Computed values

substrate-free HfO2 film 6 cation layers thick, cut parallel to the (101) plane of the tetragonal P42/nmc crystal, indexed on a 3.6 × 3.6 × 5.2 Å cell, bare, doped with 1 Ba for Hf and 1 O vacancy per 45 Å² cell, dopants in the second cation layer / r2SCAN+rVV10 (remark: not checked against measurements; the doped film is only metastable) / solution energy (taking up rock-salt BaO and giving off monoclinic HfO2) 0.134 eV per Ba / change in the vacuum level difference across the slab relative to the undoped slab (surface closer to the dopants minus surface farther away) -0.59 eV